DFT results

1. O vacancy with added S near the amorphous ZrO2/amorphous Al2O3 interface, 0.1 Å into the amorphous Al2O3 from interface 1: TASK (remark: one site in one model; a metastable level in HSE06; the same calculation in HSE06 missed its lab check) transition level above valence band of amorphous ZrO2 (+2/+1) 2.25 eV, transition level above valence band of amorphous ZrO2 (+1/0) 0.88 eV